DFT results

Ru, substitutional Mn; RPBE (remark: the same calculation in PBEsol missed its lab check); lowest principal value of the force dipole tensor (positive when it dilates the crystal) -2.9 eV; intermediate eigenvalue of the elastic dipole tensor (positive for lattice expansion) -2.9 eV; largest principal value of the elastic dipole tensor (positive for lattice expansion) -2.6 eV
anatase TiO2 (I41/amd, tetragonal), interstitial F atom, in the most stable geometry along its diffusion pathway; r2SCAN (remark: a rival form or path lies close; not checked against measurements); lowest eigenvalue of the elastic dipole tensor in charge state +1, with the Fermi level at the VBM (positive for lattice expansion) 4.8 eV; intermediate principal value of the force dipole tensor (elastic dipole, positive for dilation of the crystal) in the +1 charge state, E_F at the valence band top 6.2 eV; most positive principal value of the elastic dipole tensor for charge state +1, Fermi level pinned at the VBM (positive for an expansive defect) 6.6 eV